Calculated properties

| compound | case | method | remark | IR intensity per cell summed over both in-plane directions [km/mol] |
|---|---|---|---|---|
| bare α-quartz SiO2(0001), closed by siloxane bridges | band of the antisymmetric C-H stretch of CH3 bonded to Si (6 modes per cell) at the reacting site after the step SiMe3(NMe2) → SiMe3* + NMe2*, cell covering 1.4 square nanometres | PBEsol | not checked against measurements; the product may have lower forms; rough, from few k-points | 17 |